Computed values

According to r2SCANh, SnZn15Ge16O48 (space group No. 146) has a calculated energy gap including spin-orbit interaction of 1.54 eV, a mass density of 6.31 g/cm³ and an energy above the convex hull of competing phases of 52 meV atom⁻¹.
At the r2SCAN level, the (11-22) surface of Ti9O2N4 (space group P-3c1) shows a surface formation energy of 2.3 J/m2.
At the r2SCAN level, the (111) surface of BaBi3 (space group C2/m) shows a work function Φ of 3.5 eV.
At the r2SCAN level, Ga12IrY4 (space group No. 229) shows a formation energy per atom of -0.7 eV atom⁻¹.
According to r2SCAN, Au5Pd5Mn2 (space group No. 12) has a largest atomic magnetic moment of 4.27 μ_B, a magnetic polarization J of 0.57 T, a spin polarization ratio at the Fermi energy (absolute value) of 3 % and a lowest energy among non-FM spin configurations, referenced to FM of 9 meV per magnetic atom.
At the r2SCAN level, zirconium diphosphate (space group No. 58) shows a mass density of 2.81 g/cm³, an energy above the convex hull of competing phases of 20 meV atom⁻¹ and a cohesive energy of the solid of 6.05 eV atom⁻¹. Measurements on ZrP2O7 (cubic, Pa-3) find a density of 3.135 g/cm³.
According to r2SCAN, B(i) in Sn2Zn2As3N (space group No. 5) has a binding energy E_b of one inserted B atom of -0.89 eV, a change in cell volume induced by one extra boron atom of 25.0 Å3 and a total magnetic moment of the cell with one extra B atom relative to the pristine cell of 0.96 μ_B.
According to r2SCAN, the (110) surface of Ta2Sr3O8 (space group No. 15) has an ionisation energy of 4.7 eV.
According to r2SCAN, neutral V(Ni) in NiNdSi2 (space group No. 63) (Ni-rich limit) has a formation energy of 2.2 eV.
At the the study of doping limits (r2SCAN, against HSE06's band edges) level, Li3PS4 (space group I-42m) shows an n-type Fermi-level pinning position below the conduction band edge of 1.60 eV and a p-type pinning level E_pin − E_VBM of 0.82 eV.
According to r2SCAN, C38-type manganese aluminum germanide has a mass density of 5.77 g/cm³, an energy above the convex hull of competing phases of 19 meV atom⁻¹, a cohesive energy of the solid of 3.76 eV atom⁻¹ and a DOS at the Fermi level of 0.31 per eV per atom. Measurements on it find a density of 5.65 g/cm³ (tetragonal).
According to HSE06, cadmium silicon diphosphide (space group No. 122) has a calculated energy band gap of 2.0 eV. Experimentally, it has a band gap of 2.2 eV.
According to the study of a defect in DD-RSH-CAM (with r2SCAN+rVV10's lattice and size correction), C(i) in Ga2InAg3Se6 (space group No. 82) has an E_C − E_D (DD-RSH-CAM) of 1.19 eV and a DD-RSH-CAM depth of the defect's deepest level from the nearer band edge of 0.58 eV.
According to RPBE, the (100) surface of padmaite (PdBiSe) has a RPBE-calculated oxygen adsorption energy ΔE_O* of 1.80 eV, an E_ads of CO (RPBE) of -0.39 eV and a RPBE adsorption energy difference ΔE_O − ΔE_CO of 2.185 eV.
According to the study of doping limits (r2SCAN, against HSE06's band edges), Sn3Ti2O10 (space group No. 35) has a p-type pinning level E_pin − E_VBM of 1.43 eV and an n-type Fermi-level pinning position below the conduction band edge of -0.13 eV.
At the r2SCAN level, aluminium niobate (space group No. 109) shows a formation energy per atom of -3.0 eV atom⁻¹.
According to a hydrogen-like model (on r2SCAN's band mass), B on Zn's site in Zn2SiO4-III (space group Pnma) (remark: a hydrogen-like estimate) has a donor ionisation energy E_C − E_D calculated with HSE06 of 0.12 eV and a deepest defect level from the nearest band edge (HSE06) of 0.12 eV.
According to r2SCAN, IrLa2O6 (space group No. 19) has an average surface energy of the equilibrium crystal shape of 0.918 J/m2, an ECS flatness of 1.04, a crystal elongation from the Wulff construction of 1, a sphericity of the equilibrium crystal shape of 0.95 and a ΔE_f (5 nm particle) of -2.353 eV atom⁻¹.
According to r2SCAN, AlPdMg (space group No. 74) has a rigidity modulus of 62 GPa and a modulus of elasticity of 156 GPa.
According to r2SCAN, the (221) surface of Heusler Zn2AuCu has a work function Φ of 4.5 eV.
At the r2SCAN level, AlMn8Zr2Hf (space group No. 156) shows a formation energy per atom of -0.2 eV atom⁻¹.
According to r2SCAN+rVV10, NaBa2ReO6 (space group Fm-3m) has a calculated energy band gap of 2.3 eV.
According to HSE06, SnNiLiO4 (space group No. 74) has an atomic volume of 11 A^3/atom.
According to HSE06, Be9Zn23O32 (space group No. 81) (NM calculation) has a formation energy per atom of -1.9 eV atom⁻¹.